Simulation summary

Formula & Case & Theory & Remark & Harmonic band position averaged over modes with intensities as weights [cm⁻¹] & Fundamental frequency in the Morse oscillator model [cm⁻¹] & ν̃_harm with H replaced by ²H [cm⁻¹] \\
\hline
hydroxylated (101) face of α-cristobalite SiO$_{2}$ with 4.9 OH nm⁻² present as single silanols & band of the symmetric C-H stretch of CH2 bonded to two C (2 modes per cell) at the reacting site after the step O-H* + SiMe3(NC4H8) → O-SiMe2(NC4H8)* + CH4, 1.6 nm² cell & r2SCAN+rVV10 & such values missed their lab check in r2SCAN+rVV10; the product may have lower forms & 3055 & 2925 & 2225 \\